Computed values

[r2SCAN+rVV10] AlInGa2N2As2 [Pm, monoclinic] (remark: doubtful: it includes the strain energy of another functional's geometry): enthalpy of mixing ΔH_mix from the Pmc21 end members InGaNAs and AlGaNAs = 28.69 meV per atom